{"formula": "SrAsH", "sg": "#160", "case": "Hᵢ (q = 0) center, 36-atom cell, chemical potentials of the pure elements", "xc": "r2SCAN+SOC", "remark": "doubtful: it includes the strain energy of another functional's geometry", "formation enthalpy [eV]": 1.3}
{"formula": "ordered In₀.₂₅Ga₀.₇₅Se₀.₈₇₅S₀.₁₂₅", "sg": "#156", "case": "V_Se (q = 0) center (site 3 of 7), 48-atom cell, chemical potentials of the pure elements", "xc": "rVV10", "formation enthalpy [eV]": 2.7}